Simulation summary

compound; symmetry; functional; static permittivity
Hg2WO4; No. 15; r2SCANh; 15.3
AlCrO2(OH)2; Pm; r2SCAN+U, with HSE06's ε∞; 9.6
ScAlTiO5; No. 38; r2SCAN; 16.2
LaGaN2; No. 33; r2SCAN; 19.1